DFT results

Calculations on grain boundary diffusion of Co along the Σ5 (210)[001] symmetric tilt grain boundary in fcc Ir with DFT (r2SCAN) (remark: this method missed its lab check) yield an energy difference between substitutional Co and the most stable state of Co there of 0.00 eV, an energy of the Co–vacancy complex on Ir sites above the most stable Co configuration there of 1.29 eV and an energy of the Co interstitial/interstitialcy relative to the lowest-energy Co configuration there of 0.73 eV.
With r2SCAN+rVV10, we obtain for a 5-atom Mn cluster on TiN(111), with a full layer of F in the places of the next N (lowest heaped or upright form) (remark: an idealized termination) a minimum Mn–Mn distance within the cluster of 2.60 Å, a shortest distance to a surface F atom of 2.10 Å, a Bader charge transfer from the cluster to the support (positive when the cluster loses electrons) of 0.99 e, a total Hirshfeld spin moment of the cluster of 3.7 μ_B and an adhesion energy from a single-point free-cluster reference at the supported geometry (positive if bound) of 1.50 eV.
With r2SCAN on PBEsol geometries, we obtain for a random distribution of Ar on the Sc sublattice of Al3Sc [#221] (2.9 defects per 100 lattice sites, i.e. 12% of the Sc sublattice) an approximate percentage of the projected density of states at EF on Sc atoms of 67 %, an approximate percentage of the projected density of states at EF on Al atoms of 32 % and an approximate percentage of the projected density of states at EF on Ar atoms of 1 %.
With rev-vdW-DF2, we obtain for the band of the antisymmetric C-H stretch of CH3 bonded to N (the higher in wavenumber of 2 such; 9 modes per cell) at the reacting site after the step HfCp(NMe2)3 → Hf(C5H5)(NMe2)2* + NMe2* on unpassivated Si(100) reconstructed into asymmetric dimers with p(2×2) periodicity (1.2 nm² supercell) (remark: the product may have lower forms) a harmonic vibrational frequency (intensity-weighted average) of 2963 1/cm.
With hybrid DFT (HSE06), we obtain for an N vacancy with added H near the Si2N2O/Si(001) interface (z = 0.2 Å into Si, with z = 0 at interface 1) (remark: one site in one model; the defect moves or rebonds away from this site; includes a wider rearrangement of the stack; not checked against measurements) an energy required to remove the H atom to a free neutral atom at fixed defect charge 0 of 3.10 eV, a dissociation energy to release a free H atom with the Fermi level at the VBM of Si (positive if bound) of 2.44 eV, an energy gained on binding a free hydrogen atom when the Fermi level lies at silicon mid-gap of 3.00 eV and a binding energy relative to an isolated H atom with the Fermi level at the Si conduction band minimum (positive = bound) of 2.73 eV.
With LC-ωPBE-D3(BJ)/SMD//B3LYP-D4, we obtain for the OH⁻-induced splitting of the Si–N bond of the water-solvated silicon nitride cluster SiF3-N(SiH3)2 (2 extra explicit H2O, [etchant] = 1 M, associative pathway) (remark: this method missed its lab check; ωB97M-V's Si-N barriers are far below those from measured etch rates) a largest free energy barrier at 25 °C measured from the reactants or any preceding minimum of 75.0 kJ/mol and a per-bond log10 TST rate (rate in s⁻¹) for 1 M etchant at T = 25 °C of -0.3.
With optB88-vdW//rev-vdW-DF2, we obtain for RhH(PF3)4 adsorbed on PF3-precovered Rh(111) with 1.9 PF3 per nm² (1.57 nm² surface supercell) (remark: the same calculation in rev-vdW-DF2 missed its lab check on clean surfaces) a binding energy to the surface (negative if bound) of -2.04 eV.
Calculations on a Zn atom (bonded to 5 O; to 4 O without the defect; 3.71 Å from the defect) at an O vacancy (charge 0; the missing O was bonded to 1 In and 3 Zn; nearest metals In at 2.1 Å, Zn at 2.2 Å, Zn at 2.5 Å, Zn at 2.7 Å and Zn at 3.1 Å) in amorphous In-Zn oxide (In:Zn = 1:5) with DFT (r2SCAN) (remark: not checked against measurements; a learned potential made the glass; it may ionize in a larger cell; with the core hole its sign may differ) yield an initial-state ΔBE(Zn 1s) vs. the Zn mean in the defect-free film of -0.15 eV and an initial-state chemical shift of the Zn 1s XPS binding energy from the same atom's defect-free value of -0.03 eV.
Calculations on the reaction Hf(cyclo[C(CH2)CHCHCHCH])(MeCp)* → Hf(MeCp)* + cyclo[C(CH2)CHCHCHCH]* on Hf/N-terminated HfN(100) with RPBE//rev-vdW-DF2 (remark: this method puts whole depositions too far uphill; an adsorbate's ring lies on the surface, and has nearly left its metal) yield a reaction energy for separately adsorbed reactants and products of 0.22 eV.
Calculations on diffusion of the pair of substitutional Cl and a vacancy on Al sites along the coincidence interface of Al3Sc(111) with O-terminated α-quartz SiO2(0001) (surface cell ratio 3:4, misorientation 30°, ε1 = 1.7% and ε2 = 1.7% in SiO2) with DFT (r2SCAN) (remark: this method missed its lab check; an idealized interface; a lower structure may exist) yield a [10-1] migration barrier of 2.83 eV, a [-12-1] migration barrier of 2.83 eV, a lowest-direction migration energy relative to bulk of 1.24 eV and a migration barrier in the easiest direction minus the bulk's, plus the segregation energy of -3.49 eV.
With RPBE//rev-vdW-DF2, we obtain for AlH(N(CH3)2)2 adsorbed on Al/Cu-terminated θ-CuAl2(101) (remark: the same calculation in rev-vdW-DF2 missed its lab check) a binding energy to the surface (negative if bound) of -0.87 eV and a formation energy relative to Al(s), CH4(g), NH3(g) and H2(g) of 3.69 eV.
Calculations on V_O near the interface of nitrided SiO2 on Si(110) (3.4 Å from interface 1 in a-SiO2, coordinated by 2 Si) with HISS (remark: one site in one model; a metastable level in HSE06; the same calculation in HSE06 missed its lab check) yield an E(+2/+1) − EV, with EV of Si of 0.21 eV.